LiIr2AgO6 [No. 146], uniaxial [11-20] strain of +2% by MACE-MPA-0 (machine-learned potential) -> strain energy 1.812 meV per atom, uniaxial stress (tension positive) 2.684 GPa
GdPd2Si2 [No. 139], -4.5% strain along the [001] axis, no transverse cell relaxation by HSE03 -> computed energy band gap 0.00 eV
NaUN4 [R-3m] by DFT-r2SCAN -> volume per atom 13.2 Å3/atom
NiAs-type AlP [P63/mmc], -2.25% biaxial strain in the (11-20) plane, other dimensions held by DFT-PBEsol -> DOS within ~0.2 eV of E_F 0.153 states/eV per atom, ⟨v_F⟩ 6.206 10⁵ m/s, strain energy 14.03 meV per atom, average in-plane normal stress (+ tensile, − compressive) -6.471 GPa
Sc4Se3Te3 [No. 166], (0001)-plane biaxial strain: +1.5% by r²SCAN+D3(BJ) -> volume per atom 27.4 Å3/atom
Sn6N6TeS2 [P-31m] by DFT-PBEsol -> DOS within ~0.4 eV of E_F 0.222 states/eV per atom, isotropic shear modulus μ (Hill approximation) 26.93 GPa, isotropic Young's modulus in the Voigt–Reuss–Hill (VRH) scheme 75.13 GPa, elastic tensor component C11 196.9 GPa, elastic tensor component C12 98.60 GPa, elastic tensor component C13 77.80 GPa
ZnCdHg3S2Te3 [No. 6] by MACE-MPA-0 (machine-learned potential) -> volume per atom 31.3 Å3/atom
Ge2Zn2SeTe3 [No. 156] by HSE12s -> computed energy band gap 0.48 eV
Nb4Mo2Si3Ge [No. 74] by HISS -> computed energy band gap 0.00 eV
HfSnSe4 [C2/m] by TM (remark: doubtful) -> DOS within ~0.2 eV of E_F 0.238 states/eV per atom
Y2Co5Sb2 [No. 123] by PBEsol+SOC -> magnetic moment per atom 0.46 μB/atom
Na2NiCrF7 [Imma], -1.5% biaxial strain in the (001) plane by DFT-r2SCAN (remark: doubtful) -> hole effective mass (harmonic mean over directions) 6.918 mₑ
Ge2N2O [Cmc21], +1.12% shear strain between [100] and [010] by MACE-MPA-0+D3(BJ) (machine-learned potential) -> strain energy 0.178 meV per atom, tangential stress 0.372 GPa
Zn8SeTe7 [No. 25] by DFT-PBEsol -> volume per atom 27.0 Å3/atom
MgHf4N5 [No. 71] by r²SCAN+SOC (remark: doubtful: it includes the strain energy of another functional's geometry) -> ΔE_f -1.81 eV/atom
IrAlF6 [No. 148] by DFT-r2SCAN -> a 4.869 Å, lattice parameter c 13.20 Å, volumetric mass density 6.127 g/cm3, average nearest-neighbor distance ⟨d_NN⟩ 1.832 Å
TiMo2Se6 [No. 156], +5.4% shear deformation between [1-100] and [11-20] by rev-vdW-DF2 (remark: doubtful: the average over energy may be far from the value at the Fermi level itself, and can even change the other way) -> DOS within ~0.2 eV of E_F 0.194 states/eV per atom
CdAlF5 [Immm] by optB88-vdW -> volume per atom 13.6 Å3/atom
SbAs3Se6 [P21/m], -1.6% uniaxial strain along [100] by MN15 -> computed energy band gap 2.28 eV
SrPO3 [I4/mmm] by DFT-PBEsol -> ΔE_f -2.20 eV/atom
Lu3PdNi2 [No. 123], (100)-plane biaxial strain: +1% by MS0 -> DOS within ~0.2 eV of E_F 0.609 states/eV per atom
Sr2PbTiO6 [No. 99] by DFT-HSE06 -> computed minimum vertical band gap 2.749 eV
Mg3CdSnO6 [No. 160] by PET-OMat-S (machine-learned potential) -> lowest optical-branch frequency at the BZ center (negative for an imaginary mode) 41.47 cm^-1
CsRbLi2Te2 [P4mm] by DFT-r2SCAN -> computed energy band gap 2.75 eV